First-principles data

r²SCAN run on a-InGaZnO4, O atom (bonded to 2 Ga and 1 Zn; 2.49 Å from the defect) at an O vacancy (charge 0; the missing O was bonded to 2 Ga and 2 Zn; nearest metals Ga at 1.4 Å, Zn at 1.6 Å, Zn at 2.3 Å, Ga at 2.4 Å and Zn at 3.5 Å) (remark: such values missed their lab check; a learned potential made the glass) finished: C_Q(¹⁷O) = 4.56 MHz, EFG asymmetry parameter η = 0.61
HSE06 run on alpha-quartz silicon dioxide in P3_221, C_O-Cu_i associate, charge 0, spin 1/2, about C1 symmetry, nucleus: O with 2 Si at 1.61 to 1.63 Å, 2.79 Å from the atom with the most spin finished: local p-channel spin population (PAW-sphere projection) = 0.013 electrons
HSE06 run on near-interface H interstitial in nitrided SiO2/4H-SiC on the polar faces, 1.1 Å into the amorphous SiO2 from interface 1, the Si face, (0001), of 4H-SiC against nitrided SiO2, bonded to 1 C at charge +2, bonded to 1 Si at charge -1 (remark: one site in one model) finished: spin-only total magnetic moment of the supercell, charge state 0 = 1 μ_B, closest-neighbor bond length of the H atom, to C, charge state 0 = 1.097 angstrom, q_IAO(H), charge state 0 = 0.18 e, largest Hirshfeld atomic magnetic moment, on Si, in charge state 0 = 0.53 μ_B
r²SCAN-D4/SMD//B3LYP-D4 run on Ga–O bond cleavage in Ga(OH)2(H2O)-OGa(OH)2(H2O) (a cluster model of Ga2O3) by HF2⁻ in aqueous solution, 3 further explicit waters, etchant at 1 mol/L, a path on which the metal first binds the new group (remark: this method missed its lab check; includes the metal's uptake of water; the metal may hold too few waters; forms with a further bridge, which can be much lower, were left out) finished: Gibbs free energy of association of the separated reactants into the reactant complex at 25 °C = -12.7 kJ/mol, ΔG(INT1) at 25 °C relative to separated reactants (scissile bond intact, incoming non-water ligand coordinated to the metal) = -24.3 kJ/mol, relative Gibbs energy ΔG of INT2 (bond uncleaved, incoming non-water group bound to the metal, 25 °C, separated reactants as zero) = -47.4 kJ/mol, relative free energy of the product complex (PC) at 25 °C, with the sum of the isolated reactants set to zero = -29.1 kJ/mol